DFT results

* B12P6As3Bi2Sb (space group Pm): r²SCAN energy of mixing from B4P2AsSb and B4P2AsBi in the Pmm2 structure 0.661 meV/atom